First-principles data

When a surface Ru atom (bonded to 6 Al and 4 Ru, and to O of the adsorbate; level with the adsorbate-free surface's top heavy atom) beside intact adsorbed phenol on bare RuAl (110) substrate (adsorption density 1.00 nm⁻²) is calculated with RPBE ΔSCF on r2SCAN+rVV10 geometries (remark: its lab check passed, but had no case like this; its calibration, in a metal, may not carry over), the EB(Ru 3d5/2) (EF = 0, calibrated to one experimental line) is 278.63 eV.
When the reaction O-H* + AlMe3 → O-AlMe2* + CH4 (first ligand exchange) on hydroxylated β-Ga2O3(010) with 5.8 terminal and 5.8 bridging OH/nm² (surface supercell of 1.37 nm²) is calculated with RPBE//r2SCAN+rVV10 (remark: r2SCAN+rVV10 missed its lab check on barriers), the activation energy with respect to the adsorbed reactant is 0.51 eV, the ETS − E(separated reactants) is 0.24 eV and the Ea,rev (from adsorbed products) is 1.96 eV.
When a C atom (bonded to 3 H and Al, and to Al of the surface) of intact adsorbed AlMe2Cl on F-covered AlN(0001) (3 F per 4 topmost Al) (adsorption density 1.00 nm⁻²) is calculated with r2SCAN on r2SCAN+rVV10 geometries (remark: the slab has an unscreened polarization field; at best metastable, as a reacted form is lower; a bond of the surface opens), the ground-state partial charge on C from Bader analysis is -1.18 e, the final-state Bader charge of C, including the core-hole charge is -1.61 e and the number of electrons gained by the adsorbate on core-hole formation from Bader analysis, which overestimates the charge transfer is 0.18.
When the band of the Si-O stretch of OH bonded to Si (mixed with the bend of OH bonded to Si; motion of the slab's own bonds; 6 modes per cell) at the reacting site before the step O-H* + Mo(NMe2)4 → O-Mo(NMe2)3* + HNMe2 on α-cristobalite SiO2(101) with 4.9 single silanols per nm² (1.6 nm² cell) is calculated with rev-vdW-DF2 (remark: not checked against measurements), the out-of-plane IR intensity per cell is 410 km/mol.